Calculated properties

baddeleyite-type hafnia, oxygen divacancy, charge +1, spin 1/2, on the O site with 4 Hf at a mean 2.20 Å and the O site with 3 Hf at a mean 2.08 Å, about C1 symmetry, nucleus: Hf with 5 O at 2.02 to 2.16 Å, 4.06 Å from the atom with the most spin by DFT-HSE06 (remark: hardly checked against measurements for such a metal; the orbital term is left out, and may be large; the isotropic part lacks core polarization) -> isotropic hyperfine coupling constant of ¹⁷⁷Hf 43.4 MHz, ¹⁷⁷Hf anisotropic hyperfine parameter b (A∥ = a + 2b) 6.99 MHz